Simulation summary

compound, space group, system, method, remark, result
W in place of one Si atom 3.0 Å below the Si-terminated NiSi2(111) surface, -, W relaxes off the site, rev-vdW-DF2, this method missed its lab check on pure metals, "substitution energy (W taken from solid W, Si returned to solid Si) 1.63 eV; segregation energy (from the like site 4.6 Å deep, negative if this site is favored) 0.13 eV"
GeTe, R3m, "(11-20) slab, polar rhombohedral structure, 16.8 Å slab, with a stepped cut in a cell of 6.08 × 8.81 Å at 94°", r²SCAN, may be a surface state, depth of the highest filled level below the vacuum level 4.79 eV
"free-standing wz-GaN(10-10) (bulk space group P6_3mc, thickness of 6 cation layers)", -, "2×1 supercell, 2 HCl adsorbed on each surface per 33 Å² cell", r2SCAN+rVV10, not checked against measurements, mean bond length of Cl bound to 1 cation (at the surface) 2.16 Å; mean Bader charge of Cl bound to 1 cation (at the surface) -0.59 e; mean bond length of N bound to 4 cations (at the surface) 1.94 Å; mean Bader charge of N bound to 4 cations (at the surface) -1.62 e; mean bond length of NH bound to 3 cations (at the surface) 1.94 Å; mean Bader charge of NH bound to 3 cations (at the surface) -1.06 e
cubic In2O3, -, "Ga on the In site, In site with S6 symmetry, charge state +2, free-carrier scattering neglected, defect concentration 1 × 10²⁰ cm⁻³", HSE06 (partly with r2SCAN force constants) + T-matrix and Boltzmann transport, "the same calculation in r2SCAN missed its lab check on dopants that give free carriers; the defect's scattering is probably a little low; rough, as an atom is too loosely held to be harmonic", reduction of the lattice thermal conductivity at 300 K 28 %; added thermal resistivity at 300 K 31 m K/kW
W on Ta's site in amorphous Ta50Si20N30, -, mean over sites, RPBE on r2SCAN geometries, not checked against measurements; a learned potential made the glass; sites were chosen for an easy hop of the host's atom, binding energy to a neighbouring Ta vacancy (positive if they attract) -0.16 eV
"the aqueous conversion of [Sb(NH2OH)(OH)3] (seesaw, singlet, ligand bound by 1 amine N, protonated at O on N) to [Sb(NH2O)(OH)2(H2O)] (seesaw, singlet, ligand bound by 1 O on N)", -, "balanced by liquid water; ligand, in any protonation state: hydroxylamine", LC-ωPBE-D3(BJ)/SMD//B3LYP-D4 with no outer waters, not checked against measurements, standard Gibbs energy change at 25 °C 9.8 kJ/mol
freestanding 1T-SnS2 monolayer with one H adatom, -, -, HSE06, not checked against measurements, formation energy when neutral (from H2 gas) 0.93 eV
ZnSe, F-43m, "glide on (111) with slip vector 1/6[11-2], glide set, n = 10×10²⁰ cm⁻³", PBEsol on r2SCAN geometries, not checked against measurements, unstable stacking fault energy (relaxed only along the normal) 741 mJ/m²; fault energy after the whole slip (relaxed only along the normal) 30.2 mJ/m²